Computed values

Within rev-vdW-DF2, an ordered monolayer of the alkyne C10H18 (R-C≡CH → RCC* + ½ H2, R = octyl) on pristine (111) facet of Ir (remark: this kind of calculation missed its lab check) is found to have an energetically most favorable coverage on a per-molecule basis (out of 3.93, 4.49 and 5.24) of 3.93 molecules/nm².
SiH2Cl2 on Co/Si-terminated CoSi(100) + 1.3 iPr-amd/nm² precoverage (1.56 nm² cell, iPr-amd: N,N'-diisopropylacetamidinate) was studied in r²SCAN+rVV10//rev-vdW-DF2 (remark: the same calculation in rev-vdW-DF2 missed its lab check on clean surfaces; it may split as it lands; the slab's lower magnetic state isn't used), where its ΔE_ads (negative for stable adsorption) equals -2.03 eV.
The reaction Si-H* + AlMe3 → Si-AlMe2* + CH4 (ligand exchange on a hydrogen-ended surface) on Si(110), with one H on each top Si atom (1.25 nm² cell) was studied in transition-state theory on HSE06-D3(BJ)//r²SCAN+rVV10 with a CCSD(T) cluster correction (remark: not checked against measurements), where its log10 of the pseudo-first-order rate constant (s⁻¹) for reaction of a free site with the gas at 1 Torr and 100 °C equals -13.1, its log10 of the pseudo-first-order rate constant (s⁻¹) for reaction of a free site with the gas at 1 Torr and 200 °C equals -10.3, its log10 of the pseudo-first-order rate constant (s⁻¹) for reaction of a free site with the gas at 1 Torr and 300 °C equals -8.5, its log10 of the pseudo-first-order rate constant (s⁻¹) for reaction of a free site with the gas at 1 Torr and 400 °C equals -7.1, its log10 of the first-order rate constant in s⁻¹ for barrier crossing from the adsorbed state at 100 °C equals -6.2 and its log10 of the first-order rate constant in s⁻¹ for barrier crossing from the adsorbed state at 200 °C equals -2.2.
An In atom (neighbours O at 2.07, 2.08, 2.08, 2.23 and 2.38 Å; nearest metal In at 2.97 Å; 6.09 Å from the defect) at an O vacancy holding one H (charge 0; as H on metal; the missing O was bonded to 2 In and 1 Zn; nearest metals Zn at 1.8 Å, In at 1.8 Å, In at 3.3 Å, Ga at 3.5 Å and In at 3.5 Å) in amorphous oxide with a metal composition of In:Ga:Zn = 4:2:3 was studied in HSE06 on r²SCAN geometries (remark: not checked against measurements; a learned potential made the glass; it may ionize in a larger cell; this method's Ga and In couplings were 30 to 70% too small in two measured radicals; the isotropic part lacks core polarization; this form is never the stable one in HSE06), where its isotropic part of the ¹¹⁵In hyperfine tensor equals 70.1 MHz, its smallest-magnitude eigenvalue of the In-115 hyperfine matrix equals 67.5 MHz, its principal hyperfine parameter Aii of ¹¹⁵In (second largest in magnitude) equals 68.7 MHz and its strongest principal hyperfine coupling to the indium-115 nucleus equals 74.2 MHz.